rhombohedral ordered GeTe₀.₇₅Se₀.₂₅ (space group R3m); r2SCAN+rVV10; calculated density 5.92 g/cm3; energy above the convex hull of competing phases 47 meV/atom; E_coh per atom 3.37 eV atom⁻¹
Na5RhO4 (space group C2/m); r2SCAN meta-GGA; calculated density 3.30 g/cm3; energy above the convex hull of competing phases 27 meV/atom; E_coh per atom 3.55 eV atom⁻¹
Li2CdCl4 (space group Imma); r2SCAN+rVV10; calculated density 3.02 g/cm3; energy above the convex hull of competing phases 5 meV/atom; E_coh per atom 3.23 eV atom⁻¹
tetragonal BiCu₂O₄ (space group I4₁/a); r2SCAN meta-GGA; calculated density 8.19 g/cm3; energy above the convex hull of competing phases -21 meV/atom; E_coh per atom 4.00 eV atom⁻¹